First-principles data

Task: estimate the RPBE//r2SCAN+rVV10 result for the etch step (*O)SiCl3 + HCl(g) + H2O(g) → *OH + H2O(g) + SiCl4(g) (HCl breaking the last Si-O back bond, with H2O as the proton's relay; once the site has reacted with 2 HCl) on α-cristobalite SiO$_{2}$(101) at a single-silanol coverage of 4.9 groups/nm² (simulation box with 1.63 nm² in-plane area) (remark: r2SCAN+rVV10 missed its lab check on barriers; a higher saddle may lie on the way; a proton is already shared or passed in the adsorbed state; other bonds change too; the saddle covers only a later part of the step; the saddle covers only part of the step).
Answer: activation barrier (from the adsorbed state) 2.36 eV and overall barrier (largest rise from any state to a later one, desorption included) 2.36 eV

Q: What does RPBE//r2SCAN+rVV10 give for the reaction SnH2* → SnH* + H* (decomposition of an adsorbed fragment; the group's H moves to a surface Ge atom that is two bonds from its site) bridging the two atoms of one dimer (Ge and Ge) on otherwise clean Ge(001)-2×1 (2.56 nm² cell) (remark: r2SCAN+rVV10 missed its lab check on barriers)?
A: The activation barrier is 0.42 eV and the reverse barrier is 1.31 eV.

Q: What does HSE06-D3(BJ)//r2SCAN+rVV10 give for the ligand transfer F* + AlCl(CH3)2 → Cl* + AlF(CH3)2, which hands Cl to a top Si atom (originally bonded to 3 N and 1 F) on F/NH-terminated β-Si$_{3}$N$_{4}$(0001) (6.0 F/nm², 6.0 NH/nm²) (periodic surface cell, 1.50 nm² in area) (remark: r2SCAN+rVV10 missed its lab check on barriers; a higher saddle may lie on the way)?
A: The activation barrier (from the adsorbed state) is 1.59 eV, the transition-state energy (relative to the separated reactants) is 0.62 eV and the overall barrier (largest rise from any state to a later one, desorption included) is 1.59 eV.

Q: What does RPBE//r2SCAN+rVV10 give for the etch step Cl2(g) → Cl (held as an anion, near the surface but with no covalent bond to it) + Cl (on the site's own Si and its neighbour Si), with the surface's Si-Si parted (the first reaction of Cl2 near the Si-Ge back bond of (*Ge)(*Si)(*SiCl)SiCl; Ge in place of one of the site's Si neighbours) on Si(100)-(2×1), with one Cl on each dimer atom (1.18 nm² cell) (remark: r2SCAN+rVV10 missed its lab check on barriers; another bond may react more easily)?
A: The activation barrier (from the adsorbed state) is 1.17 eV, the transition-state energy (relative to the separated reactants) is 1.29 eV, the reverse barrier is 0.46 eV and the overall barrier (largest rise from any state to a later one) is 1.29 eV.